Simulation summary

SmPdAl (space group Pnma), (001) surface plane, top layer Sm, then Pd
functional: DFT-r2SCAN
surface energy per unit area: 1.44 J/m^2

rutile GeO2, As–N complex (AsGe–NO)
functional: PBE0
remark: As_Ge–N_O(+6) may not be converged; As_Ge–N_O(+4) has rearranged away from the named sites; As_Ge–N_O(+4) may not be converged; the host may rearrange around As_Ge–N_O(+6)
ε(4+/6+) − Ev: 0.47 eV